crystal	symmetry	theory	D(E) averaged from about 0.4 eV below to about 0.4 eV above EF [states/eV per atom]
fcc Ir	Fm-3m	r²SCAN	0.918